Computed values

low-density amorphous InGaZnO4 (4.75 g/cm³), Ga atom (bonded to 4 O; 3.96 Å from the defect) at interstitial H (charge -1; as a hydroxyl; nearest metals Ga at 2.3 Å, Zn at 2.4 Å, In at 2.6 Å, Zn at 2.9 Å and In at 3.0 Å)
functional: LAK on r²SCAN geometries
remark: such values missed their lab check; a learned potential made the glass; metals trap two of the electrons, and in HSE06 such forms are almost never as stable as charge +1
quadrupole interaction constant C_Q of the ⁷¹Ga nucleus: 10.9 MHz